Computed values

Formula, Case, Theory, Remark, Computed mean energy of the majority-spin Ce f level in the gap (above the valence band edge) [eV], Computed bottom of the majority-spin Ce f level in the gap (above the valence band edge) [eV], Computed top of the majority-spin Ce f level in the gap (above the valence band edge) [eV], Filling of the majority-spin Ce f level in the gap [%], Share on Ce of the majority-spin Ce f level in the gap [%]
cubic SrTiO3 (Pm-3m) with Ce on 6.25% of the Sr sites (1.0×10²¹ cm⁻³), "periodic array of neutral dopants, at the undoped r2SCAN lattice, no spin-orbit coupling", TASK on r2SCAN geometries, not checked against measurements; forms that distort the whole host were lower, 2.41, 2.38, 2.41, 100, 94